r2SCAN+rVV10 predicts that the reaction SiH4(g) → SiH3* + H* (dissociative adsorption) at facing atoms of two dimer rows (bare Si and bare Si) on clean (001) surface of silicon with 2×1 periodicity (2.36 nm² slab cell) (remark: a state with two lone dangling bonds may have a lower, spin-polarized form) has a zero-point energy correction to the reaction energy from the separated reactants to the product of 0.06 eV.
r2SCAN+rVV10 gives the reaction SiH2Cl2(g) → SiHCl2* + H* (dissociative adsorption; SiHCl2 goes to the Ge atom and H to the Si atom) at neighbouring atoms of two dimers in one row (bare Si and bare Ge) on clean Si(001)-2×1 (2.36 nm² cell) (remark: the path was followed in a higher electronic state) a zero-point energy correction to the reaction energy from the separated reactants to the product of 0.02 eV.